With MS1, we obtain for vanadium tetraphosphide (C2/c) (ε_biax = -2.4% in the (100) plane, all other strains zero) an electronic density of states near the Fermi level (within about 0.2 eV) of 0.425 states/eV per atom.
Calculations on L12 CrPd3 (Pm-3m) (-1.5% uniaxial strain along [001], other dimensions held) with DFT-PBEsol yield an electronic density of states near the Fermi level (within about 0.4 eV) of 1.135 states/eV per atom, a maximum phonon frequency at Γ (simulation cell) of 268.5 cm-1, a highest spin moment of any atom of 2.971 μB, a strain-induced change in total energy of 2.493 meV/atom and a uniaxial stress σ (positive in tension) of -3.921 GPa.
Calculations on Ga2 In1 P3 (P3m1) (-0.8% (0001) biaxial strain) with DFT (r2SCAN) yield a calculated band gap E_g of 1.45 eV.
With r2SCAN+D3(BJ), we obtain for Hf2 S2 Se4 Zr1 (C2/m) a lattice parameter along the a axis of 13.87 Å, a length of lattice vector b of 3.721 Å, a c-axis lattice parameter of 8.850 Å, a crystal density of 6.250 g cm⁻³, a mean NN distance of 2.613 Å and a β (conventional cell) of 105.6 °.
With r2SCAN+D4, we obtain for Cs4 Cu1 O2 Rb1 Se1 (P4/mmm) (remark: doubtful) a direction-averaged hole mass m_h (harmonic mean) of 2.367 mₑ.
Calculations on B2 Pt1 Rh1 (I-4m2) (at p = 3 GPa) with DFT-PBEsol yield an electronic density of states near the Fermi level (within about 0.2 eV) of 0.480 states/eV per atom and an average v_F of 4.772 10⁵ m/s.
With DFT-PBEsol, we obtain for RhPtNiAl3 (P3m1) a formation energy of -0.88 eV atom⁻¹.
Calculations on ordered BaGe0.5Si0.5N2 (I-4) with optB88-vdW yield a direction-averaged hole mass m_h (harmonic mean) of 1.167 mₑ.
With DFT (r2SCAN), we obtain for Cl1 Sb1 Sr4 Te2 (I4/mmm) (-1.2% (100) biaxial strain) a lowest Γ-point phonon frequency excluding acoustic modes (imaginary reported as negative) of 38.18 cm-1, an average ε_∞ of 5.624 and a directionally averaged long-wavelength refractive index of 2.371.
Calculations on Ca3 Ga1 O1 (Pm-3m) (+0.8% (001) biaxial strain) with TM (remark: doubtful: the k-mesh, or the interpolation on it, may be too coarse) yield a volume per atom of 21.9 Å³ per atom.
Calculations on Ba2SrCa (Cmmm) with AM05 (remark: doubtful) yield an average v_F of 3.066 10⁵ m/s.
With DFT (r2SCAN), we obtain for LiAuH2 (R-3m) a formation energy of -0.30 eV atom⁻¹.